compound	space group	case	functional	result
CdZrCSe	P3m1	+2% strain along the [0001] axis, no transverse cell relaxation	DFT (r2SCAN)	energy relative to the unstrained cell 1.756 meV/atom; uniaxial stress, positive in tension 1.145 GPa
anti-Ruddlesden-Popper Ca4P2O	-	-	DFT-PBEsol	volume 21.2 Å³/atom
zinc metasilicate	Imm2	+2% (010) biaxial strain, out-of-plane dimension fixed	DFT-PBEsol	theoretical band gap 2.24 eV
GeSn5N8	Pm	-	HSE06@PBE	theoretical band gap 1.22 eV